First-principles data

crystal  system  theory  remark  areal density of contacts from the film's O to the electrode's Mo [per nm²]  shortest length of contacts from the film's O to the electrode's Mo [Å]  mean length of contacts from the film's O to the electrode's Mo [Å]  areal density of contacts from the film's Zr to the electrode's Mo [per nm²]  shortest length of contacts from the film's Zr to the electrode's Mo [Å]  mean length of contacts from the film's Zr to the electrode's Mo [Å]
short-circuited Ru(0001)/Hf0.5Zr0.5O2(111)/Ru(0001) capacitor with a polar Pca2_1 film  6 cation planes thick, ordered alloy, hcp Ru strained to fit the film, abrupt single-domain model, polarization counted from cubic fluorite, with Mo in place of the metal of the electrode's first plane at its top interface, polarized toward the top interface, at the interface that the polarization points toward  r²SCAN+rVV10  not checked against measurements  17.7  2.16  2.26  19.9  2.83  3.36